We ran r2SCAN on MgRhIn4 in I4/mcm and found that its zz component of the Mg electric-field-gradient tensor in its principal axis system is -2.47 ×10²¹ V/m², its (V_xx − V_yy)/V_zz at the Mg site is 0.00, its Mg NQCC (absolute value) is 11.9 MHz, its highest NQR transition frequency for Mg is 3.57 MHz, its zz component of the Rh electric-field-gradient tensor in its principal axis system is 2.85 ×10²¹ V/m² and its (V_xx − V_yy)/V_zz at the Rh site is 0.00. When Sn₂AuP in R-3m is calculated with HSE06, the computed band gap with SOC is 0.00 eV.